First-principles data

At the r²SCAN on HSE06 geometries level, a F dopant on an O site adjacent to a Ti dopant on a Hf site (F_O–Ti_Hf) in baddeleyite-type hafnium oxide (charge 0, spin 1/2, on the O site with 3 Hf at a mean 2.08 Å, about C1 symmetry, nucleus: O with 1 Ti at 2.00 Å and 2 Hf at 2.04 to 2.11 Å, 2.0 Å from the atom with the most spin) shows a ¹⁷O quadrupolar coupling constant CQ of -0.91 MHz and an atomic spin population (Voronoi partitioning) of 0.003 electrons.